tetragonal NaCaRh4As4 [#123]
functional: DFT-r2SCAN
G-modulus: 19 GPa
elastic modulus: 51 GPa

triclinic Li3Ge2Si4N9 [#1]
functional: DFT-r2SCAN
G-modulus: 116 GPa
elastic modulus: 279 GPa

triclinic TlC4Cl [#1]
functional: r2SCAN+rVV10
G-modulus: 43 GPa
elastic modulus: 106 GPa

Ir4PbB4 [P42/n]
functional: DFT-PBE
G-modulus: 69 GPa
elastic modulus: 188 GPa

Mg2CrPt3 [P4/mmm]
functional: DFT-r2SCAN
G-modulus: 78 GPa
elastic modulus: 200 GPa

GdCu4In [F-43m]
functional: DFT-PBE
G-modulus: 48.5 GPa
elastic modulus: 125 GPa

tetragonal NaPt7Zn4 [#139]
functional: DFT-r2SCAN
G-modulus: 65 GPa
elastic modulus: 175 GPa

KNi2Te2 [I4/mmm]
functional: r2SCAN+rVV10
G-modulus: 23 GPa
elastic modulus: 58 GPa

trigonal RbAl(SO4)2 (rubidium aluminum sulfate) [#147]
functional: r2SCAN+rVV10
G-modulus: 35 GPa
elastic modulus: 79 GPa

URu2Si2 [I4/mmm], no spin
functional: DFT-r2SCAN
G-modulus: 96 GPa
elastic modulus: 248 GPa

orthorhombic La3V4O12 [#47]
functional: DFT-PBE
G-modulus: 92 GPa
elastic modulus: 237 GPa

tetragonal PrSi2 (praseodymium disilicide) [#141]
functional: DFT-PBE
G-modulus: 26 GPa
elastic modulus: 70 GPa